Crystal, Symmetry, Functional, Remark, Result
Ba₃O₉W₂, "R-3c, no. 167", DFT (r2SCAN), -, lattice thermal conductivity along a at 300 K by the Boltzmann equation in r2SCAN 1.39 W/(m K); lattice thermal conductivity along b at 300 K by the Boltzmann equation in r2SCAN 1.39 W/(m K); lattice thermal conductivity along c at 300 K by the Boltzmann equation in r2SCAN 1.70 W/(m K); free path beyond which half of the heat is carried at 300 K by the Boltzmann equation in r2SCAN 7.4 nm; mean lattice thermal conductivity with one isotope of each element at 300 K by the Boltzmann equation in r2SCAN 1.50 W/(m K); share of the heat-carrying phonons' scattering that is by four-phonon collisions at 300 K by the Boltzmann equation in r2SCAN 12.1 %
Mg₃SeTe₂, "Cc, no. 9", r2SCAN+rVV10, -, lattice thermal conductivity along a at 300 K by the Boltzmann equation in r2SCAN 8.91 W/(m K); lattice thermal conductivity along b at 300 K by the Boltzmann equation in r2SCAN 7.84 W/(m K); lattice thermal conductivity along c at 300 K by the Boltzmann equation in r2SCAN 9.05 W/(m K); free path beyond which half of the heat is carried at 300 K by the Boltzmann equation in r2SCAN 123.3 nm; mean lattice thermal conductivity with one isotope of each element at 300 K by the Boltzmann equation in r2SCAN 8.91 W/(m K); share of the heat-carrying phonons' scattering that is by four-phonon collisions at 300 K by the Boltzmann equation in r2SCAN 15.2 %
AlO₃Si, "P-31m, no. 162", DFT (r2SCAN), -, lattice thermal conductivity along a at 300 K by the Boltzmann equation in r2SCAN 68.52 W/(m K); lattice thermal conductivity along b at 300 K by the Boltzmann equation in r2SCAN 68.52 W/(m K); lattice thermal conductivity along c at 300 K by the Boltzmann equation in r2SCAN 45.59 W/(m K); free path beyond which half of the heat is carried at 300 K by the Boltzmann equation in r2SCAN 139.5 nm; mean lattice thermal conductivity with one isotope of each element at 300 K by the Boltzmann equation in r2SCAN 61.22 W/(m K); share of the heat-carrying phonons' scattering that is by four-phonon collisions at 300 K by the Boltzmann equation in r2SCAN 2.0 %
AlInSb₂, "I-42d, no. 122", r2SCAN+rVV10, -, lattice thermal conductivity along a at 300 K by the Boltzmann equation in r2SCAN 15.34 W/(m K); lattice thermal conductivity along b at 300 K by the Boltzmann equation in r2SCAN 15.34 W/(m K); lattice thermal conductivity along c at 300 K by the Boltzmann equation in r2SCAN 13.63 W/(m K); free path beyond which half of the heat is carried at 300 K by the Boltzmann equation in r2SCAN 652.7 nm; mean lattice thermal conductivity with one isotope of each element at 300 K by the Boltzmann equation in r2SCAN 14.86 W/(m K); share of the heat-carrying phonons' scattering that is by four-phonon collisions at 300 K by the Boltzmann equation in r2SCAN 15.2 %
AgAlMgTe₃, "Cm, no. 8", r2SCAN+rVV10, -, lattice thermal conductivity along a at 300 K by the Boltzmann equation in r2SCAN 1.96 W/(m K); lattice thermal conductivity along b at 300 K by the Boltzmann equation in r2SCAN 2.80 W/(m K); lattice thermal conductivity along c at 300 K by the Boltzmann equation in r2SCAN 1.94 W/(m K); free path beyond which half of the heat is carried at 300 K by the Boltzmann equation in r2SCAN 78.8 nm; mean lattice thermal conductivity with one isotope of each element at 300 K by the Boltzmann equation in r2SCAN 2.22 W/(m K); share of the heat-carrying phonons' scattering that is by four-phonon collisions at 300 K by the Boltzmann equation in r2SCAN 25.0 %
Ca4TiN4, P-1, DFT (r2SCAN), -, lattice thermal conductivity along a at 300 K by the Boltzmann equation in r2SCAN 4.95 W/(m K); lattice thermal conductivity along b at 300 K by the Boltzmann equation in r2SCAN 4.53 W/(m K); lattice thermal conductivity along c at 300 K by the Boltzmann equation in r2SCAN 4.43 W/(m K); free path beyond which half of the heat is carried at 300 K by the Boltzmann equation in r2SCAN 27.3 nm; mean lattice thermal conductivity with one isotope of each element at 300 K by the Boltzmann equation in r2SCAN 4.77 W/(m K); share of the heat-carrying phonons' scattering that is by four-phonon collisions at 300 K by the Boltzmann equation in r2SCAN 6.7 %
CHf₂N₄, "P-3m1, no. 164", DFT (r2SCAN), -, lattice thermal conductivity along a at 300 K by the Boltzmann equation in r2SCAN 3.84 W/(m K); lattice thermal conductivity along b at 300 K by the Boltzmann equation in r2SCAN 3.84 W/(m K); lattice thermal conductivity along c at 300 K by the Boltzmann equation in r2SCAN 3.11 W/(m K); free path beyond which half of the heat is carried at 300 K by the Boltzmann equation in r2SCAN 9.5 nm; mean lattice thermal conductivity with one isotope of each element at 300 K by the Boltzmann equation in r2SCAN 3.60 W/(m K); share of the heat-carrying phonons' scattering that is by four-phonon collisions at 300 K by the Boltzmann equation in r2SCAN 23.1 %
Se₃TeZn₄, "R3m, no. 160", r2SCAN+rVV10, -, lattice thermal conductivity along a at 300 K by the Boltzmann equation in r2SCAN 13.11 W/(m K); lattice thermal conductivity along b at 300 K by the Boltzmann equation in r2SCAN 13.11 W/(m K); lattice thermal conductivity along c at 300 K by the Boltzmann equation in r2SCAN 10.23 W/(m K); free path beyond which half of the heat is carried at 300 K by the Boltzmann equation in r2SCAN 122.9 nm; mean lattice thermal conductivity with one isotope of each element at 300 K by the Boltzmann equation in r2SCAN 12.69 W/(m K); share of the heat-carrying phonons' scattering that is by four-phonon collisions at 300 K by the Boltzmann equation in r2SCAN 17.0 %
Mn₂S₄Si olivine, -, DFT (r2SCAN), without scattering by spins, lattice thermal conductivity along a at 300 K by the Boltzmann equation in r2SCAN 1.69 W/(m K); lattice thermal conductivity along b at 300 K by the Boltzmann equation in r2SCAN 2.42 W/(m K); lattice thermal conductivity along c at 300 K by the Boltzmann equation in r2SCAN 3.35 W/(m K); mean lattice thermal conductivity with one isotope of each element at 300 K by the Boltzmann equation in r2SCAN 2.52 W/(m K); lattice thermal conductivity in its best direction at 300 K by the Boltzmann equation in r2SCAN 3.35 W/(m K)
In₄P₄SZn, "R3m, no. 160", r2SCAN+rVV10, -, lattice thermal conductivity along a at 300 K by the Boltzmann equation in r2SCAN 11.58 W/(m K); lattice thermal conductivity along b at 300 K by the Boltzmann equation in r2SCAN 11.58 W/(m K); lattice thermal conductivity along c at 300 K by the Boltzmann equation in r2SCAN 12.68 W/(m K); free path beyond which half of the heat is carried at 300 K by the Boltzmann equation in r2SCAN 176.4 nm; mean lattice thermal conductivity with one isotope of each element at 300 K by the Boltzmann equation in r2SCAN 12.05 W/(m K); share of the heat-carrying phonons' scattering that is by four-phonon collisions at 300 K by the Boltzmann equation in r2SCAN 17.0 %
O₆Sr₂TaTm, "P2₁/c, no. 14", DFT (r2SCAN), -, lattice thermal conductivity along a at 300 K by the Boltzmann equation in r2SCAN 3.37 W/(m K); lattice thermal conductivity along b at 300 K by the Boltzmann equation in r2SCAN 3.37 W/(m K); lattice thermal conductivity along c at 300 K by the Boltzmann equation in r2SCAN 3.45 W/(m K); free path beyond which half of the heat is carried at 300 K by the Boltzmann equation in r2SCAN 19.0 nm; mean lattice thermal conductivity with one isotope of each element at 300 K by the Boltzmann equation in r2SCAN 3.43 W/(m K); share of the heat-carrying phonons' scattering that is by four-phonon collisions at 300 K by the Boltzmann equation in r2SCAN 10.7 %
Cu₂GeS₃TeZn, "Cm, no. 8", DFT (r2SCAN), -, lattice thermal conductivity along a at 300 K by the Boltzmann equation in r2SCAN 7.29 W/(m K); lattice thermal conductivity along b at 300 K by the Boltzmann equation in r2SCAN 5.82 W/(m K); lattice thermal conductivity along c at 300 K by the Boltzmann equation in r2SCAN 6.60 W/(m K); free path beyond which half of the heat is carried at 300 K by the Boltzmann equation in r2SCAN 132.4 nm; mean lattice thermal conductivity with one isotope of each element at 300 K by the Boltzmann equation in r2SCAN 6.58 W/(m K); share of the heat-carrying phonons' scattering that is by four-phonon collisions at 300 K by the Boltzmann equation in r2SCAN 13.0 %